Calculated properties

formula & symmetry & case & theory & remark & result & expt. \\
\hline
PtO$_{2}$ (platinum dioxide) & No. 186 & - & r2SCAN+D3(BJ) & without LO-TO splitting & highest phonon wavenumber at q = 0 (without LO–TO splitting) 600 cm-1 & PtO2 (α, P-3m1): highest zone-centre phonon 560 cm⁻¹ (Eg, highest of Raman-active modes only, Raman scattering) \\
GeTaTi & No. 189 & at the lattice parameters of ZrTiGe & TM & doubtful: the average over energy may be far from the value at the Fermi level itself, and can even change the other way & D(E) averaged from about 0.2 eV below to about 0.2 eV above E$_{F}$ 0.813 states/eV per atom & - \\
TeO$_{2}$ (tellurium dioxide) & No. 43 & +2% [010] uniaxial strain & HSE06 hybrid DFT & - & unit cell dimension a 8.095 Å; unit-cell edge length b 10.54 Å; c 4.580 Å; ρ 5.424 g/cc; mean nearest-neighbor separation 1.872 Å; minimum first-shell distance around O 1.872 Å & unstrained TeO2 (tetragonal, P41212): density 5.99 g/cm³ (298 K, X-ray density) \\
Br$_{2}$Cl$_{2}$CsOTa & No. 5 & - & HSE06 hybrid DFT & doubtful: it includes the strain energy of another functional's geometry & enthalpy of mixing ΔH$_{mix}$ from the C2 end members CsTaOCl$_{4}$ and CsTaOBr$_{4}$ -3.241 meV atom⁻¹ & - \\
Cd$_{2}$HgMg$_{2}$Te$_{5}$ & No. 160 & (0001) biaxial strain, ε = -1.2% & AM05 & - & volume per atom 34 Å3/atom & - \\
ZrNi2P2 & I4/mmm & +0.5% biaxial strain in the (100) plane & HSE06 hybrid DFT & - & frequency of the lowest Γ-point optical mode (negative values denote imaginary frequencies) 149.0 cm-1 & - \\
Co$_{3}$CuNiTa & No. 160 & - & r2SCAN+rVV10 & - & D(E) averaged from about 0.4 eV below to about 0.4 eV above E$_{F}$ 0.829 states/eV per atom; spin polarization around the Fermi energy -43.32 %; largest single-site spin moment (m$_{max}$) 1.617 μB; enthalpy of mixing ΔH$_{mix}$ from the F$\bar{4}$3m end members TaNiCu$_{4}$ and TaNiCo$_{4}$ 29.36 meV atom⁻¹ & - \\
AlCdSbSe & No. 160 & - & HSE06 hybrid DFT & - & enthalpy of formation -0.6 eV atom⁻¹ & - \\
AlAs$_{3}$GaIn & No. 186 & - & r2SCAN meta-GGA & doubtful & mean electronic dielectric constant ε$_{∞}$ 10.41; directionally averaged long-wavelength refractive index 3.227 & - \\
AuNb$_{2}$Ta$_{3}$ & No. 123 & - & HSE06 hybrid DFT & - & volume per atom 18 Å3/atom & - \\
Cu3Au-type Ir$_{3}$Sc & - & - & DFT (PBEsol) & - & volume per atom 15 Å3/atom & - \\
SSeSr$_{6}$Te$_{4}$ & No. 12 & - & DFT (PBEsol) & - & mean electronic dielectric constant ε$_{∞}$ 5.917; directionally averaged long-wavelength refractive index 2.433 & - \\
AlIrNbTi & No. 216 & - & r2SCAN+SOC & not the ground state & theoretical E$_{g}$ 0.0 eV & - \\
Ca2HfZrSbP3 & Pm & - & DFT (PBEsol) & - & bulk modulus B 79 GPa & - \\
AlCuRh$_{2}$ & No. 225 & - & LAK & - & D(E) averaged from about 0.2 eV below to about 0.2 eV above E$_{F}$ 0.865 states/eV per atom; avg. Fermi velocity v$_{F}$ 4.047 10⁵ m/s & - \\
B$_{2}$CoFe & No. 44 & at the lattice parameters of FeRuB$_{2}$ & DFT (PBEsol) & without LO-TO splitting & highest phonon wavenumber at q = 0 (without LO–TO splitting) 765 cm-1 & - \\
Mg$_{2}$NbPd$_{3}$ & No. 123 & (100) biaxial strain, ε = +2% & vdW-DF & - & theoretical E$_{g}$ 0.0 eV & - \\
CsLi$_{2}$P & No. 166 & - & HSE06 hybrid DFT & - & theoretical E$_{g}$ 1.4 eV & - \\
beta-hafnium molybdate & No. 15 & (001) biaxial strain, ε = +2% & DD-r2SCANH+SOC & - & theoretical direct gap E$_{g}$,dir 5.413 eV & - \\
O$_{6}$Si$_{2}$Sn & No. 46 & - & DFT (PBEsol) & - & volume per atom 15 Å3/atom & - \\
AuGeP & No. 160 & - & BEEF-vdW & - & Debye characteristic temperature from elastic data 244.9 K & - \\
AgGa$_{3}$Sr$_{2}$ & No. 187 & - & DFT (PBEsol) & - & electron-phonon resistivity at 300 K 46 μΩ cm & - \\
F$_{6}$H$_{3}$K$_{2}$Na & No. 12 & - & CAM-B3LYP & - & theoretical E$_{g}$ 11.8 eV & - \\
AlBTe$_{4}$Zn & No. 82 & - & HSE06 hybrid DFT & - & volume per atom 28 Å3/atom & - \\